Computed values

At the r2SCAN level, YAg5 (space group C2/m) shows a shortest Ag–Ag bond length of 2.91 Å and a first-neighbor distance r(Y–Ag) of 3.01 Å. At the r2SCAN+U+rVV10 level, MoO(OH) (space group #11) shows an average volume per atom of 10.4 Å3/atom.